BaO in P4₂/mnm / DFT-r2SCAN / atomic volume 27.1 Å^3/atom
PdInSn in P4₂/mmc / PET-MAD-S 1.6 (machine-learned potential) / formation enthalpy -0.45 eV/atom